## orthorhombic YCuO$_{3}$ (Pbcm)
PBEsol results
absorption edge at α = 10 μm⁻¹: 1.409 eV
reflectivity R(λ = 589 nm): 33.66 %
refractive index at 589 nm: 2.520
k at 589 nm: 1.675
refractive index at 193 nm: 2.102
k at 193 nm: 0.656